crystal  space group  method  hole eff. mass (directional harmonic avg.) [mₑ]
MgTlSbCl$_6$  P312, #149  LDA  2.729